With HSE06@PBE, we obtain for ZrSnS₂Se₂ (P3m1, no. 156) (+2.4% biaxial strain in the (0001) plane, other dimensions held) a calculated direct band gap of 2.111 eV.
Calculations on Ni2Se3 (Cmcm) (on the lattice of Pd2Se3) with HSE06 yield a calculated VBM–CBM gap of 1.23 eV.
Calculations on WTiO₄ (tungsten titanium oxide) (I4₁md, no. 109) with r2SCAN+rVV10 (remark: doubtful: it includes the strain energy of another functional's geometry) yield an E_f of -2.67 eV atom⁻¹.
Calculations on CdGeN₂ (I4̄2d, no. 122) with SCAN0 yield a calculated direct band gap of 3.056 eV.